optB88-vdW//rev-vdW-DF2 run on elementary step H2* + O* → OH* + H* on Mo3Si(110) with Si termination (remark: the same calculation in rev-vdW-DF2 missed its lab check) finished: E_act vs. separately adsorbed reactants = 0.52 eV
r2SCAN run on non-crystalline In–Ga–Zn oxide with [In]:[Ga]:[Zn] = 3:2:1, O atom (bonded to 2 Ga and 1 Zn; to 1 In, 2 Ga and 1 Zn without the defect; 2.34 Å from the defect) at an O vacancy (charge 0; the missing O was bonded to 2 In and 2 Ga; nearest metals In at 2.1 Å, In at 2.1 Å, Ga at 2.1 Å, Ga at 2.4 Å and In at 3.5 Å) (remark: not checked against measurements; a learned potential made the glass; with the core hole its sign may differ) finished: initial-state O 1s binding energy relative to the average for oxygen in the defect-free film = 0.28 eV, ΔEB(O 1s, initial state) with respect to the same site in the defect-free cell = 0.13 eV
r2SCAN run on Σ41 (910)[001] symmetric tilt grain boundary in fcc Ir finished: largest interstitial void radius, measured to the nearest nucleus = 2.39 Å
HSE06 run on a regular Hf-O bond near the interface of amorphous HfO2 on amorphous SiO2, 2.1 Å into the amorphous HfO2 from interface 1, total charge 0, reaction: Hf-O + HF → Hf-F + H-O (remark: one path at one site in one model; not checked against measurements) finished: Ea,fwd = 1.17 eV